| crystal | space group | system | method | remark | result |
|---|---|---|---|---|---|
| CoPdNi2 (110) surface | P4/mmm | film 9.1 angstroms in thickness | rVV10 | - | average DOS within approximately ±0.2 eV of the Fermi level 1.303 states/eV per atom; spin polarization near the Fermi level -71.55 %; largest local magnetic moment (spin contribution) 1.915 μB |
| RuIr (001) surface | Pmma | film 4.7 angstroms in thickness | HISS | doubtful | average DOS within approximately ±0.2 eV of the Fermi level 0.673 states/eV per atom |